Simulation summary

aqueous [NbOF₃(H₂O)₂] complex, distorted octahedral, S = 0; B3LYP-D4/C-PCM with no outer waters; minimum niobium-to-fluorine bond distance: 1.910 Å; longest bonded Nb–F distance: 1.926 Å; d(Nb–O_oxo): 1.721 Å; shortest Nb–Ow bond distance: 2.237 Å; Nb–H2O bond length (max): 2.412 Å